LAK on r²SCAN geometries gives the F-43m GaAs host with aluminum incorporated at 3.12% of the gallium lattice positions (6.9×10²⁰ cm⁻³) (periodic array of neutral dopants, at the undoped r2SCAN lattice, no spin-orbit coupling) (remark: not checked against measurements) a number of free carriers per dopant in the host's bands of 0.00.

r²SCAN on r²SCAN+rVV10 geometries predicts that HfS2 (P-3m1) with P on 1.04% of the S sites (3.1×10²⁰ cm⁻³) (bulk layered crystal, periodic array of neutral dopants, at the undoped r2SCAN+rVV10 lattice, no spin-orbit coupling) (remark: not checked against measurements; one dopant per cell can't show mixed charge states) has a number of free carriers per dopant in the host's bands of 0.00.

HSE06 on r²SCAN geometries predicts that Hf-doped MgZnO$_{2}$ (Pmc2₁), 6.25% Hf_Zn, 1.3×10²¹ cm⁻³ (ordered alloy, periodic array of neutral dopants, at the undoped r2SCAN lattice, no spin-orbit coupling) (remark: not checked against measurements; one dopant per cell can't show mixed charge states) has a number of free carriers per dopant in the host's bands of 0.00.

LAK on r²SCAN geometries gives α-Ga$_{2}$O$_{3}$ (R-3c) doped with In on 3.12% of the Ga sites (1.3×10²¹ cm⁻³) (periodic array of neutral dopants, at the undoped r2SCAN lattice, no spin-orbit coupling) (remark: not checked against measurements) a number of free carriers per dopant in the host's bands of 0.00.

LAK on r²SCAN+rVV10 geometries gives S-site-doped 2H-MoS$_{2}$ (P63/mmc) with an atomic ratio F/(S + F) of 2.08% (7.7×10²⁰ cm⁻³) (bulk layered crystal, periodic array of neutral dopants, at the undoped r2SCAN+rVV10 lattice, site symmetry m, no spin-orbit coupling) (remark: not checked against measurements; another form is close in energy, and other methods may prefer it; one dopant per cell can't show mixed charge states) a number of free carriers per dopant in the host's bands of 0.00.

r2SCAN predicts that the F-43m InAs host with antimony incorporated at 3.12% of the arsenic lattice positions (5.6×10²⁰ cm⁻³) (periodic array of neutral dopants, at the undoped r2SCAN+rVV10 lattice, no spin-orbit coupling) (remark: not checked against measurements) has a number of free carriers per dopant in the host's bands of 0.00.

LAK on r²SCAN geometries gives V-doped β-Ga$_{2}$O$_{3}$ (C2/m, 4.17% of Ga sites substituted, 1.6×10²¹ cm⁻³) (periodic array of neutral dopants, site beside 6 O, at the undoped r2SCAN lattice, site symmetry m, no spin-orbit coupling) (remark: not checked against measurements; one dopant per cell can't show mixed charge states) a number of free carriers per dopant in the host's bands of 0.00.

LAK on r²SCAN+rVV10 geometries gives S-site-doped 2H-WS$_{2}$ (P63/mmc) with an atomic ratio Cl/(S + Cl) of 1.56% (5.7×10²⁰ cm⁻³) (bulk layered crystal, periodic array of neutral dopants, at the undoped r2SCAN+rVV10 lattice, site symmetry m, no spin-orbit coupling) (remark: not checked against measurements; another form is close in energy, and other methods may prefer it; one dopant per cell can't show mixed charge states) a number of free carriers per dopant in the host's bands of 0.00.

r²SCAN on r²SCAN+rVV10 geometries gives 2H-MoTe2 (P63/mmc) with S on 2.08% of the Te sites (5.4×10²⁰ cm⁻³) (bulk layered crystal, periodic array of neutral dopants, at the undoped r2SCAN+rVV10 lattice, no spin-orbit coupling) (remark: not checked against measurements) a number of free carriers per dopant in the host's bands of 0.00.

TASK on r²SCAN geometries gives the F-43m InAs host with chlorine incorporated at 3.12% of the arsenic lattice positions (5.6×10²⁰ cm⁻³) (periodic array of neutral dopants, at the undoped r2SCAN+rVV10 lattice, site symmetry mm2, no spin-orbit coupling) (remark: not checked against measurements; the host is distorted throughout the cell; one dopant per cell can't show mixed charge states) a number of free carriers per dopant in the host's bands of 0.00.

TASK on r²SCAN geometries predicts that hexagonal ZnO (P63mc) in which Mn substitutes for 1.39% of the Zn (dopant concentration 5.9×10²⁰ cm⁻³) (periodic array of neutral dopants, at the undoped r2SCAN lattice, no spin-orbit coupling) (remark: not checked against measurements; one dopant per cell can't show mixed charge states) has a number of free carriers per dopant in the host's bands of 0.00.

r2SCAN predicts that diamond (Fd-3m structure) in which silicon substitutes for 0.781% of the carbon atoms (1.4×10²¹ impurities per cubic centimeter) (periodic array of neutral dopants, at the undoped r2SCAN lattice, no spin-orbit coupling) (remark: not checked against measurements) has a number of free carriers per dopant in the host's bands of 0.00.

r2SCAN gives Nb-doped MgZnO$_{2}$ (Pmc2₁), 12.5% Nb_Zn, 2.6×10²¹ cm⁻³ (ordered alloy, periodic array of neutral dopants, at the undoped r2SCAN lattice, site symmetry m, no spin-orbit coupling) (remark: not checked against measurements; the host is distorted throughout the cell; another form is close in energy, and other methods may prefer it; one dopant per cell can't show mixed charge states) a number of free carriers per dopant in the host's bands of 0.00.

LAK on r²SCAN geometries predicts that Zn$_{2}$SnO$_{4}$ (P$_{4122}$) with a 6.25% Si fraction on the Sn sublattice (7.7×10²⁰ cm⁻³) (periodic array of neutral dopants, at the undoped r2SCAN lattice, no spin-orbit coupling) (remark: not checked against measurements) has a number of free carriers per dopant in the host's bands of 0.00.

TASK on r²SCAN geometries predicts that Si3Ge (P-4m2) with Sn on 0.521% of the Si sites (1.9×10²⁰ cm⁻³) (ordered alloy, periodic array of neutral dopants, site beside 2 Si and 2 Ge, at the undoped r2SCAN lattice, site symmetry mm2, no spin-orbit coupling) (remark: not checked against measurements; another form is close in energy, and other methods may prefer it) has a number of free carriers per dopant in the host's bands of 0.00.

TASK on r²SCAN geometries gives anatase TiO$_{2}$ (I41/amd) containing 4.6×10²⁰ cm⁻³ substitutional Ge on Ti sites (1.56% site fraction) (periodic array of neutral dopants, at the undoped r2SCAN lattice, no spin-orbit coupling) (remark: not checked against measurements) a number of free carriers per dopant in the host's bands of 0.00.

r2SCAN gives GaAs (F-43m) with 6.25% of the Ga atoms replaced by Y (1.4×10²¹ cm⁻³) (periodic array of neutral dopants, at the undoped r2SCAN lattice, no spin-orbit coupling) (remark: not checked against measurements) a number of free carriers per dopant in the host's bands of 0.00.

HSE06 on r²SCAN geometries predicts that BN in the cubic F-43m structure with 6.25% of the B atoms replaced by C (5.3×10²¹ cm⁻³) (periodic array of neutral dopants, at the undoped r2SCAN lattice, site symmetry 3m, no spin-orbit coupling) (remark: not checked against measurements; one dopant per cell can't show mixed charge states) has a number of free carriers per dopant in the host's bands of 0.00.

HSE06 on r²SCAN geometries gives the F-43m InAs host with yttrium incorporated at 3.12% of the indium lattice positions (5.6×10²⁰ cm⁻³) (periodic array of neutral dopants, at the undoped r2SCAN+rVV10 lattice, no spin-orbit coupling) (remark: not checked against measurements) a number of free carriers per dopant in the host's bands of 0.00, a calculated band gap of the undoped host of 0.381 eV and a calculated gap between the doped cell's filled and empty bands (at the sampled k-points) of 0.534 eV.

TASK on r²SCAN geometries gives 3C-SiC (F-43m) with Mn on 3.12% of the C sites (1.5×10²¹ cm⁻³) (periodic array of neutral dopants, at the undoped r2SCAN lattice, site symmetry m, no spin-orbit coupling) (remark: not checked against measurements; another form is close in energy, and other methods may prefer it; one dopant per cell can't show mixed charge states) a number of free carriers per dopant in the host's bands of 0.00.

LAK on r²SCAN geometries gives the F-43m SiGe host with lead incorporated at 1.56% of the germanium lattice positions (3.7×10²⁰ cm⁻³) (ordered alloy, periodic array of neutral dopants, at the undoped r2SCAN lattice, no spin-orbit coupling) (remark: not checked against measurements) a number of free carriers per dopant in the host's bands of 0.00.

r2SCAN gives In2O3 (Ia-3) with S on 1.04% of the O sites (4.8×10²⁰ cm⁻³) (periodic array of neutral dopants, at the undoped r2SCAN lattice, no spin-orbit coupling) (remark: not checked against measurements) a number of free carriers per dopant in the host's bands of 0.00.

LAK on r²SCAN geometries gives InAs (F-43m) with Tl on 1.56% of the In sites (2.8×10²⁰ cm⁻³) (periodic array of neutral dopants, at the undoped r2SCAN+rVV10 lattice, no spin-orbit coupling) (remark: not checked against measurements) a number of free carriers per dopant in the host's bands of 0.00.

HSE06 on r²SCAN geometries gives InGaZnO4 (R3m) with B on 11.1% of the Ga sites (1.4×10²¹ cm⁻³) (crystal with Ga and Zn in separate layers, periodic array of neutral dopants, at the undoped r2SCAN lattice, site symmetry m, no spin-orbit coupling) (remark: not checked against measurements; another form is close in energy, and other methods may prefer it) a number of free carriers per dopant in the host's bands of 0.00 and a calculated gap between the doped cell's filled and empty bands (at the sampled k-points) of 2.626 eV.